PBEsol predicts that Al4Ni3Ag (space group R-3m) (remark: doubtful: it includes the strain energy of another functional's geometry) has an energy of mixing from AlAg and AlNi in the R-3m structure of 54.03 meV/atom.